DFT results

Within r²SCAN+rVV10, the reaction Ti-O + H2 → Ti-H + H-O of one molecule with one Ti-O bond in amorphous-phase TiO2 (molecule still intact beside one typical 1.92 Å bond, original first shell of the target Ti: 6 O, of the leaving O: 3 Ti at 102° and 160° to the bond) (remark: a learned potential made the glass) is found to have a net atomic charge on the attacked Ti (Bader) of 2.32 e, a partial charge (Bader) on the leaving O of -1.19 e, a Bader charge of the molecule's attacking hydrogen of 0.01 e and an AIM charge on the hydrogen atom being transferred of 0.00 e.